Computed values

MgCdTi2O6 (R3) / r2SCAN / VB1–VB2 splitting: 0.03 eV
V6Mo5Cr (Cmmm) / r2SCAN / D(E_F): 0.62 per eV per atom